First-principles data

amorphous In-Ga oxide (In:Ga = 1:5), Ga atom (with a share of the trapped electrons; neighbours O at 1.90, 1.91 and 1.95 Å; nearest metal Ga at 2.50 Å; 1.36 Å from the defect) at an O vacancy (charge 0; the missing O was bonded to 3 Ga; nearest metals Ga at 1.4 Å, Ga at 1.8 Å, Ga at 2.2 Å, Ga at 3.4 Å and Ga at 3.4 Å) by HSE06 ΔSCF on r2SCAN geometries (remark: not checked against measurements; a learned potential made the glass) -> core-level Ga 2p binding-energy shift (relative to its element's mean in the defect-free film) -0.47 eV
4H-SiC, N_C–S_C pair, charge-state-specific ground-state geometry by HSE (remark: the pair may not be bound; not checked against measurements) -> relaxation volume (charge +2, Fermi level at the valence band top) 7.6 Å³, relaxation volume (charge +2, Fermi level at the conduction band bottom) 8.4 Å³, slope of the formation energy with tensile biaxial strain in the (001) plane (charge +2, Fermi level at the valence band top) -273 meV/%, slope of the formation energy with tensile strain under uniaxial stress along [100] (charge +2, Fermi level at the valence band top, minimum over orientations) -119 meV/%, slope of the formation energy with tensile strain under uniaxial stress along [100] (charge +2, Fermi level at the valence band top, maximum over orientations) -101 meV/%
AlN (aluminum nitride), Mn_Al center, charge 0, spin 2, about C3v symmetry, nucleus: N with 3 Al at 1.86 to 1.89 Å and 1 Mn at 1.99 Å, 1.99 Å from the atom with the most spin, mean of 3 alike by HSE -> principal ¹⁴N hyperfine value (smallest in size) 0.39 MHz, principal ¹⁴N hyperfine value (middle in size) 1.93 MHz, principal ¹⁴N hyperfine value (largest in size) 2.91 MHz, core-polarization part of the isotropic ¹⁴N hyperfine coupling -0.49 MHz
hydroxylated α-Al2O3(0001), with 15.3 bridging OH per nm², reaction O-AlMeCl* + H2O2 → O-AlCl(OMe)* + H2O (oxidant's insertion; following O-H* + AlMe2Cl → O-AlMeCl* + CH4; the grafted Al is bonded to one O and two OH of the surface), 1.37 nm² cell by r2SCAN+rVV10 (remark: not checked against measurements) -> overall barrier (largest rise from any state to a later one, desorption included) 0.64 eV
bare (111)-oriented Cu, band of the symmetric Mo-Cl stretch of Cl bonded to Cu and Mo (one mode per cell) at the reacting site after the step MoOCl4 → MoOCl3* + Cl*, cell area 0.9 nm² by r2SCAN+rVV10 (remark: not checked against measurements; the product may have lower forms) -> infrared intensity (per cell, field normal to the surface) 1.8 km/mol
amorphous Si3N4 slab bearing 4.3 NH2 and 4.3 NH per square nanometer of surface, etch step (*N)2(*NH)Si(NH2) + HF(g) + NH3(g) → (*N)2(*NH)SiF + NH3(g) + NH3(g) (HF replacing NH2, with NH3 as the proton's relay), at the silicon atom originally bound to nitrogen at 1.71, 1.71, 1.81 and 1.85 Å, with the 1.71 Å bond being cleaved, 1.16 nm² slab model by RPBE//r2SCAN+rVV10 (remark: r2SCAN+rVV10 missed its lab check on barriers; its edge-sharing tetrahedra may be unusually reactive; one patch of a glass that a learned potential made; one site of one small amorphous model; the surface is metastable, as it has a lower form) -> transition-state energy (relative to the separated reactants) 0.33 eV, reverse barrier (from the adsorbed products) 1.50 eV
2D SnSiTe2 (SnS prototype), top Si+Te, bottom Sn+Te, undisplaced configuration, polar-phase lattice constants by LDA (remark: not checked against measurements) -> energy relative to the polar form 63.47 meV per 4-atom cell
C in Fd-3m, No. 227, Si_C–V_C pair, total magnetization (μB): 1 for q = -1, 0 for q = -2 by HISS -> mass-weighted displacement ΔQ between the charge states (-1/-2) 0.68 amu^½ Å, largest displacement of an atom between the charge states (-1/-2) 0.10 Å